Calculated properties

| Compound | System | Functional | Zero-point energy correction to the activation energy from the adsorbed state [eV] | Change in the transition-state energy on including ZPE, versus separated reactants [eV] | Zero-point energy correction to the adsorption energy before reaction [eV] |
|---|---|---|---|---|---|
| H-covered Ge(001)-2×1 | reaction GeH3SiH3(g) + H* → GeH3* + SiH4(g) (exchange with a surface group; the two bonds swap partners) at a surface Sn atom next to Ge, 2.56 nm² cell | r2SCAN+rVV10 | -0.06 | -0.03 | 0.03 |